{"compound": "interstitial H near the interface of SiO2 on the polar faces of 4H-SiC (model 3)", "system": "5.0 Å into the amorphous SiO2 from interface 1, the Si face, (0001), of 4H-SiC against SiO2, bonded to 1 O at charge +1, bonded to 1 Si at charge -1", "method": "TASK", "remark": "one site in one model; a metastable level in HSE06; the same calculation in HSE06 missed its lab check", "transition level above valence band of 4H-SiC (+1/0) [eV]": 1.98, "transition level above valence band of 4H-SiC (0/-1) [eV]": 1.30}